amorphous InGaZnO4 (cooled at 270 K/ps), O atom (bonded to 1 In, 1 Ga and 2 Zn; to 1 In, 1 Ga and 1 Zn without the defect; 3.72 Å from the defect) at interstitial H (charge +1; as a hydroxyl; nearest metals Ga at 2.4 Å, Zn at 2.4 Å, Zn at 2.6 Å, Zn at 2.9 Å and Zn at 3.2 Å) | r²SCAN (remark: such values missed their lab check; a learned potential made the glass) | ¹⁷O QCC (C_Q): -2.12 MHz | η (EFG): 0.85